{"formula": "clean GaP(001)-(2×4) with surface heterodimers", "case": "reaction In(CH3)3(g) → In(CH3)2* + CH3* (dissociative adsorption; In(CH3)2 goes to the P atom and CH3 to the Ga atom) at the two atoms of one dimer (bare Ga and bare P), 2.36 nm² cell", "xc": "rev-vdW-DF2//r2SCAN+rVV10", "remark": "not checked against measurements", "E_ads before reaction (negative = bound) [eV]": -0.79}
{"formula": "reaction Ru(EtCp)2* + H* → Ru(EtCp)* + EtCpH* on Ru(10-15) precovered with 11.8 H per nm²", "case": "1.69 nm² cell, EtCpH: 1-ethylcyclopentadiene", "xc": "harmonic transition-state theory on optB88-vdW//rev-vdW-DF2", "remark": "the same calculation in rev-vdW-DF2 missed its lab check on clean surfaces' barriers; an adsorbate's ring lies on the surface, and has nearly left its metal; an adsorbed state may be short-lived; the barrier may be too low, as DFT didn't follow the whole path; DFT didn't follow the whole path; may be too fast, as any rise to the separated fragments isn't counted", "200 °C forward rate constant per site at unit coverages, log10(k/s⁻¹)": 2.3, "300 °C forward rate constant per site at unit coverages, log10(k/s⁻¹)": 4.2, "400 °C forward rate constant per site at unit coverages, log10(k/s⁻¹)": 5.6}
{"formula": "amorphous In-Ga oxide (In:Ga = 1:2)", "case": "O atom (bonded to 2 In and 2 Ga at 2.00 to 2.39 Å), defect-free, quenched sample 4", "xc": "DFT-r2SCAN", "remark": "such values missed their lab check; a learned potential made the glass", "C_Q(¹⁷O) [MHz]": -2.10, "electric field gradient asymmetry parameter": 0.70}
{"formula": "Si–O bond cleavage in Si(OH)2F-OSiH3 (a cluster model of SiO2) by HF in aqueous solution", "case": "4 further explicit waters, etchant at 1 mol/L, associative path", "xc": "DLPNO-CCSD(T)/CBS//B3LYP-D4 plus ωB97M-V/SMD solvation", "remark": "this method missed its lab check; the change with temperature is unreliable", "log10(k_Eyring/s⁻¹) per bond at 80 °C with 1 mol/L etchant": 4.0}
{"formula": "Mo", "sg": "Im-3m", "case": "cleavage through a sheet of Rh on Mo sites in the (100) plane, 2.52 Rh per nm² or 1 per 4 primitive cells of the plane, neutral cell, cut between atomic planes 1.58 Å apart", "xc": "DFT-r2SCAN", "remark": "not checked against measurements; r2SCAN probably overstates the clean faces' magnetism", "W_sep(with Rh) − W_sep(pure) per Rh atom for rigid cleavage [eV]": -1.92, "theoretical cohesive strength for rigid-block separation [GPa]": 38.6, "relative change in cohesive strength (peak traction) vs. the pure crystal [%]": -10.1}
{"formula": "clean Al(111) surface", "case": "band of the symmetric N-C stretch of CH3 bonded to N (one mode per cell) at the reacting site before the step SiMe3* → SiMe2* + Me* (earlier: SiMe3(NMe2) dissociates at its bond to NMe2), 1.1 nm² cell", "xc": "DFT-PBEsol", "d_avg of the bonds involved in the stretching mode [Å]": 1.467}
{"formula": "β-Si3N4(0001) with 6.0 NH2/nm² and 6.0 NH/nm²", "case": "band of the rock of NH2 bonded to Si (the higher in wavenumber of 2 such; 3 modes per cell) at the reacting site after the step N-H* + HfI4 → N-HfI3* + HI, 1.5 nm² cell", "xc": "r2SCAN+rVV10", "remark": "the product may have lower forms", "share of the assigned vibration in the band [%]": 58}
{"formula": "gallium zinc oxide (amorphous, 1 Ga per 5 Zn)", "case": "O atom (bonded to 2 Ga and 1 Zn; 3.46 Å from the defect) at an O vacancy (charge +2; the missing O was bonded to 2 Ga and 1 Zn; nearest metals Ga at 1.9 Å, Zn at 2.2 Å, Zn at 3.3 Å, Zn at 3.5 Å and Zn at 3.5 Å)", "xc": "DFT-r2SCAN", "remark": "such values missed their lab check; a learned potential made the glass; includes a lasting rearrangement of the glass", "C_Q(¹⁷O) [MHz]": 5.37, "electric field gradient asymmetry parameter": 0.46}
{"formula": "rocksalt MgO", "case": "Ga_Mg-B_Mg complex, charge +1, spin 1/2, about Cs symmetry, nucleus: O with 6 Mg at 2.09 to 2.12 Å, 2.99 Å from the atom with the most spin", "xc": "r2SCAN on HSE06 geometries", "remark": "this charge is never the stable one; in a test radical the isotropic part was over 25% off the all-electron value", "isotropic part of the ¹⁷O hyperfine tensor [MHz]": -8.86, "anisotropic part b of the ¹⁷O hyperfine interaction (A∥ = a_iso + 2b) [MHz]": -0.34}
{"formula": "bare C54-TiSi2(001)", "case": "C atom (bonded to 3 H and C; 2.7 Å above the adsorbate-free surface's top heavy atom) of intact adsorbed W(NtBu)2(NMe2)2, coverage 0.64 per nm²", "xc": "r2SCAN on r2SCAN+rVV10 geometries", "remark": "the thin slab distorts; the surface is metastable, as it has a lower form; partly dissociated, with a bond stretched by over 18%; a bond of the surface opens", "ground-state Bader charge of C [e]": -0.06, "Bader charge of C with the core hole (hole charge included) [e]": -1.11, "adsorbate's uptake of Bader electrons in response to core ionisation (overstates the charge transfer)": 0.53}
{"formula": "beta-Ga2O3", "case": "V_O-V_O complex, charge +1, spin 1/2, on the O site with 3 Ga at a mean 1.91 Å and the O site with 3 Ga at a mean 1.87 Å, about C1 symmetry, nucleus: Ga with 5 O at 1.91 to 2.04 Å, 3.34 Å from the atom with the most spin", "xc": "r2SCAN on HSE06 geometries", "remark": "this charge is never the stable one; the isotropic part lacks core polarization; in a test radical the isotropic part was over 25% off the all-electron value", "isotropic hf interaction constant a of ⁶⁹Ga [MHz]": 260, "dipolar hyperfine coupling T(⁶⁹Ga) (A∥ = A_iso + 2T) [MHz]": 13.7}
{"formula": "NbN", "sg": "P-6m2", "case": "Ag diffusion by exchange with a vacancy, on N's site, paired with a vacancy of N", "xc": "RPBE on r2SCAN geometries", "remark": "the same calculation in r2SCAN missed its lab check; an upper bound", "E_a for diffusion at constant c_v [eV]": 2.00}
{"formula": "gaseous MnCp(CO)(PH3)", "case": "name: carbonyl(cyclopentadienyl)(phosphine)manganese", "xc": "B2GP-PLYP-D3(BJ)//ωB97X-D3(BJ)", "remark": "the singlet is spin-contaminated, so the true gap may differ much; a ground state's spin is unsure; spin-contaminated", "relative electronic energy of the singlet (triplet = 0) [eV]": -0.07}
{"formula": "amorphous InGaZnO_x (In/Ga/Zn molar ratio 1/4/1)", "case": "In atom (bonded to 5 O; to 6 O without the defect; 2.32 Å from the defect) at an O vacancy (charge 0; the missing O was bonded to 1 In, 2 Ga and 1 Zn; nearest metals Ga at 1.5 Å, Zn at 1.8 Å, In at 2.3 Å, Ga at 2.8 Å and Zn at 3.1 Å)", "xc": "LAK on r2SCAN geometries", "remark": "such values missed their lab check, which had only other elements; a learned potential made the glass", "¹¹⁵In nuclear quadrupole coupling constant (C_Q) [MHz]": -208}
{"formula": "bare TiO2 anatase (101) surface", "case": "F atom (bonded to C; one of 2 alike) of intact adsorbed CHF3, coverage 0.86 per nm²", "xc": "PBEsol ΔSCF on r2SCAN+rVV10 geometries", "remark": "its lab check passed, but had no case like this", "F 1s core-level binding energy (CLBE, from the surface's pre-adsorption vacuum level, aligned to one measured peak) [eV]": 693.62}
{"formula": "hafnon (HfSiO4)", "case": "Se_O, with the pure elements as reservoirs", "xc": "DFT-HSE06", "remark": "an unsure finite-size correction; not checked against measurements", "defect formation energy of the +6 charge state for E_F at the valence band edge [eV]": -3.33}